Simulation summary

gas-phase dissociation AuMe(CO) → AuMe + CO by r²SCAN-D4//ωB97X-D3(BJ) (remark: not checked against measurements) -> BDE at 0 K 1.69 eV
the gas-phase dissociation TaF3(NH2) → TaF3 + NH2 by PBE0-D3(BJ)//ωB97X-D3(BJ) (remark: not checked against measurements) -> BDE at 0 K 3.79 eV
splitting of a free BeH₂ molecule into neutral BeH and H fragments by ωB97M-V//ωB97X-D3(BJ) (remark: not checked against measurements) -> BDE at 0 K 4.11 eV
gas-phase dissociation MgEtCl → MgCl + C2H5 by ωB97M-V//ωB97X-D3(BJ) (remark: not checked against measurements) -> BDE at 0 K 2.49 eV
the gas-phase dissociation ZrCp2Cl2 → ZrCpCl2 + Cp by B2GP-PLYP-D3(BJ)//ωB97X-D3(BJ) (remark: not checked against measurements) -> BDE at 0 K 3.99 eV
the gas-phase dissociation c-C4H7F → C4H7 (SMILES [CH]1CCC1) + F, parent molecule: fluorocyclobutane by r²SCAN-D4//ωB97X-D3(BJ) (remark: not checked against measurements) -> BDE at 0 K 4.78 eV
the gas-phase dissociation c-C4H3F5 → C4H2F5 (SMILES FC1[CH]C(F)(F)C1(F)F) + H, parent molecule: 1,1,2,2,3-pentafluorocyclobutane by r²SCAN-D4//ωB97X-D3(BJ) (remark: not checked against measurements) -> BDE at 0 K 4.15 eV
splitting of a free HNC molecule into neutral CN and H fragments, parent molecule: hydrogen isocyanide by r²SCAN-D4//ωB97X-D3(BJ) (remark: not checked against measurements) -> BDE at 0 K 4.69 eV
the gas-phase dissociation Fe(CO)4(NH3) → Fe(CO)4 + NH3 by B2GP-PLYP-D3(BJ)//ωB97X-D3(BJ) (remark: not checked against measurements; the double hybrid and the other functionals disagree; a ground state's spin is unsure; spin-contaminated) -> BDE at 0 K 2.28 eV
the gas-phase dissociation Ti(OiPr) → Ti + OiPr by ωB97M-V//ωB97X-D3(BJ) (remark: not checked against measurements; a ground state's spin is unsure) -> BDE at 0 K 3.87 eV
the gas-phase dissociation SiBr2I2 → SiBrI2 + Br by B2GP-PLYP-D3(BJ)//ωB97X-D3(BJ) (remark: not checked against measurements) -> BDE at 0 K 3.59 eV
splitting of a free CFClBr molecule into neutral CClBr and F fragments by r²SCAN-D4//ωB97X-D3(BJ) (remark: not checked against measurements) -> BDE at 0 K 4.40 eV
gas-phase dissociation InMe3(C2H4) → InMe2(C2H4) + CH3 by CCSD(T)//ωB97X-D3(BJ) (remark: not checked against measurements) -> BDE at 0 K 2.74 eV
the gas-phase dissociation Ru(allyl)(CO) → Ru(CO) + allyl by B2GP-PLYP-D3(BJ)//ωB97X-D3(BJ) (remark: not checked against measurements) -> BDE at 0 K 3.02 eV
gas-phase dissociation GeMe2(SiH3) → GeMe(SiH3) + CH3 by CCSD(T)//ωB97X-D3(BJ) (remark: not checked against measurements) -> BDE at 0 K 2.25 eV
gas-phase dissociation Mo(EtCp) → Mo + EtCp by PBE0-D3(BJ)//ωB97X-D3(BJ) (remark: not checked against measurements) -> BDE at 0 K 2.11 eV
gas-phase dissociation Mo(EtCp)(CO)2(NO) → Mo(EtCp)(CO)2 + NO by PBE0-D3(BJ)//ωB97X-D3(BJ) (remark: not checked against measurements) -> BDE at 0 K 3.45 eV
gas-phase dissociation Ti(NH2)(NMe2) → Ti(NMe2) + NH2 by ωB97M-V//ωB97X-D3(BJ) (remark: not checked against measurements; a structure keeps a stray imaginary mode; a ground state's spin is unsure) -> BDE at 0 K 4.05 eV
the gas-phase dissociation RhCp(PF3) → RhCp + PF3 by B2GP-PLYP-D3(BJ)//ωB97X-D3(BJ) (remark: not checked against measurements; a ground state's spin is unsure) -> BDE at 0 K 2.29 eV
gas-phase dissociation Se(NMe2)(OH) → Se(OH) + NMe2 by PBE0-D3(BJ)//ωB97X-D3(BJ) (remark: not checked against measurements) -> BDE at 0 K 2.18 eV
gas-phase dissociation MeNHNH2 → NHMe + NH2, parent molecule: methylhydrazine by ωB97M-V//ωB97X-D3(BJ) (remark: not checked against measurements) -> BDE at 0 K 2.71 eV
gas-phase dissociation RhMeCl → RhCl + CH3 by ωB97M-V//ωB97X-D3(BJ) (remark: not checked against measurements) -> BDE at 0 K 2.06 eV
gas-phase dissociation AlCl(OEt) → Al(OEt) + Cl by ωB97M-V//ωB97X-D3(BJ) (remark: not checked against measurements) -> BDE at 0 K 2.82 eV
gas-phase dissociation SnMe3(Me-amd) → SnMe2(Me-amd) + CH3, Me-amd: N,N'-dimethylacetamidinato by r²SCAN-D4//ωB97X-D3(BJ) (remark: not checked against measurements) -> BDE at 0 K 2.56 eV
splitting of a free MoO(NH₂) molecule into neutral Mo(NH₂) and O fragments by CCSD(T)//ωB97X-D3(BJ) (remark: not checked against measurements; some of this molecule's thresholds have a large triples correction; a structure keeps a stray imaginary mode) -> BDE at 0 K 6.69 eV
gas-phase dissociation AlCl3(NCMe) → AlCl3 + MeCN, NCMe: acetonitrile by r²SCAN-D4//ωB97X-D3(BJ) (remark: not checked against measurements) -> BDE at 0 K 1.28 eV
gas-phase dissociation FeCpH → FeH + Cp by CCSD(T)//ωB97X-D3(BJ) (remark: not checked against measurements; spin-contaminated) -> BDE at 0 K 4.07 eV
gas-phase BH(OH) fragmentation yielding BH and OH by CCSD(T)//ωB97X-D3(BJ) (remark: not checked against measurements) -> BDE at 0 K 5.44 eV
splitting of a free SnFI molecule into neutral SnI and F fragments by CCSD(T)//ωB97X-D3(BJ) (remark: not checked against measurements) -> BDE at 0 K 4.97 eV
splitting of a free TaCl₄Br molecule into neutral TaCl₄ and Br fragments by ωB97M-V//ωB97X-D3(BJ) (remark: not checked against measurements) -> BDE at 0 K 2.74 eV
gas-phase dissociation BH2(OiPr) → BH(OiPr) + H by CCSD(T)//ωB97X-D3(BJ) (remark: not checked against measurements) -> BDE at 0 K 4.42 eV
the gas-phase dissociation TeBr(NH2) → Te(NH2) + Br by CCSD(T)//ωB97X-D3(BJ) (remark: not checked against measurements) -> BDE at 0 K 2.25 eV